Simulation summary

Q: What does HSE06 give for Si$_{8}$CGe$_{7}$ (Pmm2, orthorhombic)?
A: The theoretical gap between filled and empty levels is 0.171 eV.